Within PBE, the (11-20) face of In2BAs3 (P3m1) (film thickness 8.0 Å) (remark: doubtful: it includes the strain energy of another functional's geometry) is found to have an E_surf of 0.1 J m⁻².
Within LDA, the (0 1 0) face of SnGeSb2Te5 (Cm) (film thickness 6.2 Å) (remark: doubtful: it includes the strain energy of another functional's geometry) is found to have an E_surf of 0.2 J m⁻².